Within ωB97M-V//ωB97X-D3(BJ), the gas-phase dissociative electron attachment e⁻ + SiPh(OMe)2 → SiPh(OMe)⁻ + OCH3 (remark: not checked against measurements) is found to have a 0 K thermochemical threshold energy of 2.60 eV.
Within transition-state theory on RPBE//r2SCAN+rVV10, the etch step (*Ge)(*GeH)(*Si)Si(OH) + HF(g) → (*GeH)(*Si)SiF(OH) + *GeH (HF breaking the Si-Ge back bond) on OH/H-terminated Si0.5Ge0.5(100) (OH on Si and H on Ge in each dimer, alternating sides of the row) (reacting Si initially bonded to O (1.66 Å), Si (2.36 Å), Ge (2.39 Å) and Ge (2.47 Å), breaking the 2.39 Å bond, cell area 1.22 nm²) (remark: r2SCAN+rVV10 missed its lab check on barriers; one random arrangement of the alloy) is found to have a log10 of the forward rate per vacant site (s⁻¹) from the gas at a reactant partial pressure of 1 Torr and 25 °C of -19.0, a log10 of the forward rate per vacant site (s⁻¹) from the gas at a reactant partial pressure of 1 Torr and 250 °C of -9.8, a log10 of the forward rate per vacant site (s⁻¹) from the gas at a reactant partial pressure of 1 Torr and 600 °C of -4.8, a log10 of the rate constant in s⁻¹ for reaction from the adsorbed state at 25 °C of -13.5, a log10 of the rate constant in s⁻¹ for reaction from the adsorbed state at 250 °C of -2.4 and a log10 of the rate constant in s⁻¹ for reaction from the adsorbed state at 600 °C of 3.6.
Within DFT (PBEsol), iodine incorporated on the carbon sublattice in zinc-blende silicon carbide (q = +3) (remark: from a small supercell, whose images affect the defect strongly) is found to have an I–Si distance to the 4 nearest Si neighbors of 2.40 Å and a spring constant along the I–Si axis for each of the 4 nearest Si atoms of 10.6 eV/Å².
an adlayer of CoCp on Si-terminated CoSi2(111) (A = 1.12 nm²) was studied in rev-vdW-DF2, where its WF at 0.9 per nm² equals 4.13 eV, its Bader net charge per adsorbed species (mean) at 0.9/nm² equals 0.17 e, its WF at 1.8 per nm² equals 3.65 eV, its Bader net charge per adsorbed species (mean) at 1.8/nm² equals 0.09 e, its WF at 2.7 per nm² equals 3.42 eV and its Bader net charge per adsorbed species (mean) at 2.7/nm² equals 0.03 e.
Mo at a (11-23)[1-100] STGB in hcp Ru (dopant on Ru site, 3.63 dopant atoms/nm²) was studied in LAK + Landauer transport (remark: the same calculation in r2SCAN missed its lab check on pure metals' clean boundaries; may not be converged), where its ΔγGB (specific resistance change from the clean GB) equals 0.013 fΩ m², its resistance–area product (RA) equals 0.670 fΩ m², its ⟨R⟩, average electron reflection probability equals 53.9 % and its Landauer conductance divided by cross-sectional area equals 0.8049 ×10¹⁵ S/m².
Within ωB97M-V//ωB97X-D3(BJ), gaseous Ru(OMe)⁺ (quintet, cation of: methoxoruthenium) (remark: the singlet is spin-contaminated, so the true gap may differ much) is found to have a quintet-to-singlet electronic energy change of 0.50 eV.
wz-GaN with a cation-site Sc concentration of 25% (Ga36Sc12N48 SQS (one configuration), (0001) film strained biaxially by -3%, homogeneous +P to -P or reverse switching through the layered hexagonal structure) was studied in HSE06 on r2SCAN+rVV10 geometries (remark: not checked against measurements), where its energy barrier to polarisation reversal, ΔEb equals 555.5 meV per formula unit.
Within HSE06 hybrid DFT, chalcopyrite CuSe2Tl (r2SCAN-optimized geometry) (remark: its Fermi surface is small, so slight doping could change this greatly; it has a gap, or nearly one, in some functional, so may be no metal) is found to have a Sharvin conductance per unit area through the (001) plane of 0.0009350 ×10¹⁵ S/m², a Sharvin conductance per unit area through the (100) plane of 0.00129 ×10¹⁵ S/m², a Sharvin conductance per unit area through the (110) plane of 0.00132 ×10¹⁵ S/m², a Sharvin conductance per unit area through the (101) plane of 0.00125 ×10¹⁵ S/m² and a Sharvin conductance per unit area through the (111) plane of 0.00130 ×10¹⁵ S/m².
Zr in place of one Si atom 1.4 Å below the Si-terminated NiSi2(111) surface was studied in rev-vdW-DF2 (remark: a host atom moved far off its site), where its vertical position of Zr above the clean surface's outermost atoms equals -0.93 Å, its Zr displacement from the ideal lattice site equals 0.78 Å, its nearest Zr–Ni separation equals 2.55 Å, its nearest Zr–Si separation equals 2.78 Å, its Zr Bader charge equals 1.47 e and its Δr_max (host atoms) equals 1.45 Å.
Within DD-PBE0, one N atom replacing one O atom in amorphous In-Ga oxide (In:Ga atomic ratio 2:1) (O site, d(Ga–O) = 1.92, 1.94 Å and d(In–O) = 2.06 Å in the defect-free cell) (remark: a learned potential made the glass; not checked against measurements, and a related check on crystals missed; a single hole may be bound too weakly; one site in one model) is found to have a (0/+) defect level below the bottom of the conduction band of 0.18 eV, a (−/0) defect level below the bottom of the conduction band of 0.53 eV, a (0/+) defect level above the top of the valence band of 2.99 eV and a (−/0) defect level above the top of the valence band of 2.63 eV.
Within r2SCAN meta-GGA, an O atom (bonded to 1 In and 2 Ga; to 1 In, 2 Ga and 1 Zn without the defect; 2.12 Å from the defect) at an O vacancy (charge +2; the missing O was bonded to 1 In and 2 Ga; nearest metals In at 2.1 Å, Ga at 2.3 Å, Ga at 2.5 Å, Ga at 2.6 Å and Ga at 3.5 Å) in amorphous phase of In-Ga-Zn-O with 2:3:1 cation stoichiometry (remark: such values missed their lab check; a learned potential made the glass) is found to have a ¹⁷O C_Q of 3.86 MHz and an EFG asymmetry parameter η of 0.86.
Within r2SCAN meta-GGA, an O atom (bonded to 3 In; 3.28 Å from the defect) at interstitial H (charge +1; as a hydroxyl; nearest metals In at 2.6 Å, In at 2.7 Å, In at 2.7 Å, In at 2.8 Å and In at 3.0 Å) in amorphous ternary oxide containing indium and zinc in a mole ratio of 5 to 1 (remark: such values missed their lab check; a learned potential made the glass) is found to have a ¹⁷O C_Q of 5.62 MHz and an EFG asymmetry parameter η of 0.64.
Within HSE06 on r2SCAN geometries, an O atom (bonded to 3 In; 2.80 Å from the defect) at an O vacancy (charge +2; the missing O was bonded to 3 In and 1 Zn; nearest metals In at 2.4 Å, Zn at 2.5 Å, In at 2.6 Å, In at 2.6 Å and In at 3.4 Å) in amorphous phase of In-Ga-Zn-O with 2:1:1 cation stoichiometry (remark: such values missed their lab check; a learned potential made the glass) is found to have a ¹⁷O C_Q of 5.64 MHz.
the C–Ru pair (neutral atoms, isolated) (lowest state found, impact parameter b = 0, vs. Ecm) was studied in scalar-relativistic LDA (remark: not checked against measurements), where its internuclear separation at closest approach for E = 1 eV equals 1.184 Å, its internuclear separation at closest approach for E = 3 eV equals 1.156 Å, its internuclear separation at closest approach for E = 10 eV equals 1.084 Å, its internuclear separation at closest approach for E = 30 eV equals 0.965 Å, its internuclear separation at closest approach for E = 100 eV equals 0.789 Å and its internuclear separation at closest approach for E = 300 eV equals 0.604 Å.
Within r2SCAN ΔSCF, a Ga atom (neighbours O at 1.86, 1.86, 1.87, 2.16 and 2.18 Å; nearest metal In at 3.02 Å) in melt-quenched amorphous InGaZnO4 (quench rate 270 K/ps) (undefected host, quenched structure no. 5) (remark: not checked against measurements; a learned potential made the glass) is found to have a Ga 2p core-level binding energy shift relative to the Ga average in the defect-free film of 0.30 eV.
Within scalar-relativistic CCSD(T), an isolated pair of neutral Cs and W atoms (lowest electronic state found, head-on collision, by centre-of-mass energy) (remark: not checked against measurements) is found to have an internuclear separation at closest approach for E = 300 eV of 1.020 Å.